Simulation summary

With r²SCAN+rVV10, we obtain for amorphous Hf0.31Zr0.29La0.21Nb0.19O1.99 (remark: a learned potential made the glass) a harmonic heat capacity at 100 K of 0.155 J/g·K, a harmonic heat capacity at 150 K of 0.230 J/g·K, a harmonic heat capacity at 200 K of 0.286 J/g·K, a harmonic heat capacity at 250 K of 0.328 J/g·K, a harmonic heat capacity at 300 K of 0.358 J/g·K and a harmonic heat capacity at 400 K of 0.396 J/g·K.
Calculations on amorphous Si–B–H (28 at.% Si, 55 at.% B and 17 at.% H, ρ = 1.849 g/cm³) with r²SCAN+rVV10 (remark: a learned potential made the glass) yield a harmonic heat capacity at 500 K of 1.33 J/g·K and a harmonic heat capacity at 600 K of 1.43 J/g·K.
Calculations on amorphous Si0.87Ca0.13OxNy (N/(N+O) = 0.43) with r²SCAN+rVV10 (remark: a learned potential made the glass) yield a harmonic heat capacity at 500 K of 0.942 J/g·K and a harmonic heat capacity at 600 K of 1.01 J/g·K.
With r²SCAN+rVV10, we obtain for amorphous AlOxNy (N/(N+O) = 0.4) (remark: a learned potential made the glass) a harmonic heat capacity at 500 K of 1.01 J/g·K and a harmonic heat capacity at 600 K of 1.06 J/g·K.
With r²SCAN+rVV10, we obtain for amorphous Ge68Ti32 oxide (remark: a learned potential made the glass) a harmonic heat capacity at 500 K of 0.665 J/g·K and a harmonic heat capacity at 600 K of 0.693 J/g·K.
Calculations on amorphous Co80Ta20 with r2SCAN (remark: a learned potential made the glass) yield a harmonic heat capacity at 100 K of 0.177 J/g·K, a harmonic heat capacity at 150 K of 0.230 J/g·K, a harmonic heat capacity at 200 K of 0.256 J/g·K, a harmonic heat capacity at 250 K of 0.270 J/g·K, a harmonic heat capacity at 300 K of 0.279 J/g·K and a harmonic heat capacity at 400 K of 0.287 J/g·K.
Calculations on amorphous Ge15Se35Te50 with r²SCAN+rVV10 (remark: a learned potential made the glass) yield a harmonic heat capacity at 100 K of 0.186 J/g·K, a harmonic heat capacity at 150 K of 0.212 J/g·K, a harmonic heat capacity at 200 K of 0.224 J/g·K, a harmonic heat capacity at 250 K of 0.231 J/g·K, a harmonic heat capacity at 300 K of 0.234 J/g·K and a harmonic heat capacity at 400 K of 0.238 J/g·K.
Calculations on amorphous Si59B32Al9 oxynitride with 6% N with r²SCAN+rVV10 (remark: a learned potential made the glass) yield a harmonic heat capacity at 100 K of 0.279 J/g·K, a harmonic heat capacity at 150 K of 0.433 J/g·K, a harmonic heat capacity at 200 K of 0.565 J/g·K, a harmonic heat capacity at 250 K of 0.679 J/g·K, a harmonic heat capacity at 300 K of 0.776 J/g·K and a harmonic heat capacity at 400 K of 0.929 J/g·K.
Calculations on amorphous Sn0.29In0.28Zn0.25Ga0.18O1.52 with r²SCAN+rVV10 (remark: a learned potential made the glass) yield a harmonic heat capacity at 500 K of 0.473 J/g·K and a harmonic heat capacity at 600 K of 0.488 J/g·K.
Calculations on amorphous B21Co55Fe24 with r2SCAN (remark: a learned potential made the glass) yield a harmonic heat capacity at 100 K of 0.225 J/g·K, a harmonic heat capacity at 150 K of 0.322 J/g·K, a harmonic heat capacity at 200 K of 0.381 J/g·K, a harmonic heat capacity at 250 K of 0.419 J/g·K, a harmonic heat capacity at 300 K of 0.443 J/g·K and a harmonic heat capacity at 400 K of 0.472 J/g·K.
With r²SCAN+rVV10, we obtain for amorphous Si12Te49Se39 (remark: a learned potential made the glass) a harmonic heat capacity at 100 K of 0.189 J/g·K, a harmonic heat capacity at 150 K of 0.216 J/g·K, a harmonic heat capacity at 200 K of 0.230 J/g·K, a harmonic heat capacity at 250 K of 0.238 J/g·K, a harmonic heat capacity at 300 K of 0.244 J/g·K and a harmonic heat capacity at 400 K of 0.249 J/g·K.
Calculations on amorphous Te0.5833Sb0.3333Ge0.0833 with r²SCAN+rVV10 (remark: a learned potential made the glass) yield a harmonic heat capacity at 100 K of 0.173 J/g·K, a harmonic heat capacity at 150 K of 0.189 J/g·K, a harmonic heat capacity at 200 K of 0.196 J/g·K, a harmonic heat capacity at 250 K of 0.200 J/g·K, a harmonic heat capacity at 300 K of 0.201 J/g·K and a harmonic heat capacity at 400 K of 0.203 J/g·K.